Crystal & Space group & System & Method & Remark & Result \\
\hline
OSiO(a) → SiO(a) + O(a) on the Ir(211) facet & - & - & harmonic transition-state theory on r2SCAN+rVV10//rev-vdW-DF2 & the same calculation in rev-vdW-DF2 missed its lab check on barriers & base-10 logarithm of the forward reaction rate constant in s⁻¹ at 200 °C -2.9; base-10 logarithm of the forward reaction rate constant in s⁻¹ at 300 °C -0.1; base-10 logarithm of the forward reaction rate constant in s⁻¹ at 400 °C 1.9; log10 of the reverse rate coefficient in s⁻¹ per surface site at 300 °C, for unit coverages of the reacting species -1.4 \\
the reactant complex of the gas-phase ligand exchange AlF3 + SiCl4 → AlClF2 + SiCl3F & - & singlet & ωB97X-D3(BJ) & - & distance between the Si and F atoms that become bonded in the reaction 3.26 Å; Mayer bond order of the Si–F bond formed in the reaction 0.02 \\
α-Al2O3 & R-3c & Br on O's site, charge +1, atom: O with 4 Al at 1.75 to 2.07 Å, 3.9 Å from the defect & r2SCAN ΔSCF & such values missed their lab check & ΔE$_B$(O 1s) relative to the perfect crystal 0.78 eV; initial-state term of ΔE$_B$(O 1s) (defective minus perfect crystal) 0.69 eV; screening contribution to the O 1s binding-energy shift with respect to the pristine crystal 0.09 eV \\
NH$_2$/NH-terminated amorphous Si$_3$N$_4$ after structural rearrangement & - & one impact of a neutral 25 eV Ar atom, incident along the normal, on a line that passes 1.32 Å from N 3.1 Å below the top and 1.86 Å from N 2.8 Å below the top, slab at 0 K, depths below the host's highest atom, negative above it & r2SCAN molecular dynamics & one trajectory, not a mean; a learned potential made the glass & potential energy change at 1.2 fs -0.03 eV; potential energy change at 7.1 fs -0.02 eV; potential energy change at 13 fs 0.10 eV; potential energy change at 19 fs 1.02 eV; potential energy change at 25.2 fs 4.86 eV; potential energy change at 33.8 fs 13.09 eV \\
rutile TiO2 with 2 Sc for Ti and 1 O vacancy in 8 formula units & - & lowest arrangement found, (110) film at 0% biaxial strain, space group Imm2, the ideal rutile cell's axes a ≤ b & PBEsol & not checked against measurements; for one orientation of the dopants; undoped rutile TiO2 comes out much too soft; includes local shifts around the defects & average polar displacement of Ti along a 0.057 Å; polar displacement parallel to b averaged over titanium sites 0.057 Å; average polar shift of Ti in the c direction 0.000 Å; P$_{ionic}$ from formal oxidation states 8.0 μC/cm2 \\
a single Cu adatom on W(110) under 1.5% of biaxial compression & - & - & r2SCAN+rVV10 & not checked against measurements & activation energy for adatom hopping along the easiest direction 0.315 eV \\
β-gallium(III) oxide & - & C$_{O}$–C$_{O}$ center, charge -1, spin 1/2, on the O site with 3 Ga at a mean 1.87 Å and the O site with 3 Ga at a mean 1.87 Å, about C2h symmetry, nucleus: O with 4 Ga at 1.86 to 2.25 Å, 2.8 Å from the atom with the most spin, mean of 4 alike & r2SCAN on HSE06 geometries & - & ¹⁷O quadrupole coupling constant 3.15 MHz; Voronoi spin population of the atom 0.007 electrons \\
a-In–Ga–Zn–O with cation ratio In:Ga:Zn = 1:3:2 & - & O atom (neighbours Ga at 1.85 Å (which has 4 O), Ga at 1.96 Å (5 O), In at 2.17 Å (4 O); 3.23 Å from the defect) at an O vacancy (charge +1; the missing O was bonded to 2 In and 2 Zn; nearest metals In at 2.0 Å, Zn at 2.1 Å, Zn at 2.3 Å, In at 2.8 Å and Zn at 3.2 Å) & LAK on r2SCAN geometries & not checked against measurements; a learned potential made the glass; this form is never the stable one in HSE06 & Fermi contact coupling A$_{iso}$ of ¹⁷O -67.3 MHz; ¹⁷O hyperfine principal value (smallest in magnitude) -51.5 MHz; ¹⁷O hyperfine tensor eigenvalue of second-largest magnitude -52.3 MHz; ¹⁷O hyperfine tensor eigenvalue of greatest magnitude -98.1 MHz \\
gas-phase dissociation Ni(CO)3(CNMe)⁺ → Ni(CO)3 + CNMe⁺ & - & CNMe: methyl isocyanide & ωB97M-V//ωB97X-D3(BJ) & not checked against measurements; far from the other functionals; the double hybrid and the other functionals disagree & ΔE$_{diss}$(0 K) 5.71 eV \\
RuAl & Pm-3m & randomly placed Al vacancies, 2.8 per 100 lattice sites, or 6% of the Al sites & r2SCAN on PBEsol geometries & run without spin, though such a defect may be magnetic & approximate relative contribution of ruthenium to the PDOS at E$_F$ 100 %; approximate relative contribution of aluminum to the PDOS at E$_F$ 0.0 % \\
HZO & No. 7 & V$_{O}$–C$_{O}$ center, polar orthorhombic phase, Hf and Zr in alternate (001) planes, charge +3, spin 1/2, on the O site with 1 Hf and 2 Zr at a mean 2.11 Å and the O site with 2 Hf and 1 Zr at a mean 2.11 Å, about C1 symmetry, nucleus: Zr with 7 O at 2.09 to 2.29 Å, 3.18 Å from the atom with the most spin & HSE06 & the isotropic part is numerically unsure by about 3 MHz; the isotropic part lacks core polarization & A(⁹¹Zr) principal value (smallest in magnitude) -19.6 MHz; intermediate-magnitude principal value of the ⁹¹Zr hyperfine tensor -19.8 MHz; largest-magnitude principal value of the ⁹¹Zr hyperfine tensor -28.3 MHz \\
the aqueous cleavage of the Si-Si bond of Si(SiH3)2(OH)-SiH3 (a cluster model of silicon) by F⁻ & - & 4 further explicit waters, etchant at 1 mol/L, associative path & PBE0-D3(BJ)/SMD//B3LYP-D4 & this method missed its lab check & Gibbs free energy of association of the separated reactants into the reactant complex at 25 °C 14.1 kJ mol⁻¹; ΔG of TS1 for Si-F bond formation at 25 °C with respect to the separate reactants 53.4 kJ mol⁻¹; G(adduct intermediate) − G(separated reactants) at 25 °C 33.9 kJ mol⁻¹; ΔG(separated reactants → TS2) at 25 °C (H transfer with Si–Si bond breaking) 73.9 kJ mol⁻¹; ΔG$_{PC}$ relative to isolated reactants (T = 25 °C) -41.7 kJ mol⁻¹ \\
MoO$_2$Cl$_2$ adsorbed on bare rutile-phase TiO$_2$(110) & - & not dissociated, surface concentration 0.87E14 cm-2 & r2SCAN+rVV10 & not checked against measurements; depends on the slab's thickness; at best metastable, as a reacted form is lower in r2SCAN+rVV10 & energy of adsorption, negative when adsorption is favorable -1.51 eV \\
gas-phase silylation Cu(P(CH3)3)(acac) + SiH4 → Cu(P(CH3)3)(SiH3) + Hacac & - & Hacac: acetylacetone (enol), acac: acetylacetonate & r2SCAN-D4//ωB97X-D3(BJ) & not checked against measurements; the saddle lies below the separated products & enthalpy of the singlet transition state relative to the separated reactants at 298 K 89.7 kJ mol⁻¹ \\
amorphous HfO$_2$ surface with an F coverage of 6.7 nm⁻² & - & reaction HfI2* + 2 F* → Hf vacancy + HfF2I2(g) at a top Hf atom (originally bonded to 5 F and 1 O), surface unit cell of 1.19 nm² & RPBE//r2SCAN+rVV10 & not checked against measurements; a state may be metastable; one patch of a glass that a learned potential made; the surface is metastable, as it has a lower form & desorption energy of the etching product 1.20 eV \\
RhSi & Pnma & Cl on Si's site & PBEsol + defect scattering theory & not checked against measurements; only the initial slope, as a whole at.% may add far less & isotropic average of the dilute-limit defect resistivity per at.% 262 μΩ cm per at.% \\